{"compound": "a Si vacancy with added 3 H near the interface of amorphous SiO2 on amorphous InGaZnO4", "system": "1.8 Å into the amorphous SiO2 from interface 1", "method": "r²SCAN", "remark": "one site in one model; a metastable level in HSE06; includes a wider rearrangement of the stack; an unsure charge correction; the same calculation in HSE06 missed its lab check", "Et − Ev (0/-1), a-InGaZnO4 [eV]": 0.49}